Simulation summary

Task: estimate the r2SCAN+U result for Li₂Mn₃B₃O₉ (P1, no. 1).
Answer: shear modulus 31 GPa and Young's modulus 83 GPa

Task: estimate the the Boltzmann equation for a metal (on r2SCAN's electron-phonon coupling, with PBEsol's spin-orbit correction) result for AlAu₂Y (P6₃/mmc, no. 194).
Answer: mean free path of electrons at 300 K in r2SCAN, with any correction for spin-orbit coupling 5.9 nm, phonon-limited resistivity at 300 K 30.30 μΩ cm, resistivity at 300 K of a square wire 8 nm wide in r2SCAN, with any correction for spin-orbit coupling 40.5 μΩ cm, Drude lifetime of the electrons at 300 K in r2SCAN, with any correction for spin-orbit coupling 8.4 fs, ratio of the highest to the lowest resistivity by direction in r2SCAN, with any correction for spin-orbit coupling 1.77 and phonon-limited resistivity at 300 K along the best direction in r2SCAN, with any correction for spin-orbit coupling 25.89 μΩ cm

Task: estimate the r2SCAN, from the optical spectrum result for PdBaGe₂ (Cmcm, no. 63).
Answer: plasma energy of the free electrons 4.37 eV

Q: What does DFT-r2SCAN give for Cu₂Th₃Ge₄ (C2/m, no. 12)?
A: The shear modulus is 70 GPa and the Young's modulus is 174 GPa.

Q: What does G₀W₀@r2SCAN, with spin-orbit coupling where it matters, averaged at 300 K, over all directions give for SnSr₂ (Pnma, no. 62)?
A: The mean hole mass by G0W0 is 0.44 mₑ.

Q: What does r2SCAN+rVV10 give for HfBaN₂ (P4/nmm, no. 129)?
A: The largest acousto-optic figure of merit for longitudinal sound is 23.26 10⁻¹⁵ s³/kg, the largest Brillouin figure n⁷p²/ρv is 209.2 10⁻⁹ m² s/kg, the change of the mean refractive index with pressure is 5.23 10⁻³ per GPa and the largest stress-optic coefficient is 21.5 per TPa.

Q: What does r2SCAN+rVV10 give for K2P2S6 (Immm)?
A: The bulk modulus is 17 GPa.

Q: What does DFT-r2SCAN give for the Ga₃Ni₄Sc₂ (130) surface (Cmce, no. 64) (spin polarization neglected)?
A: The work function is 4.16 eV.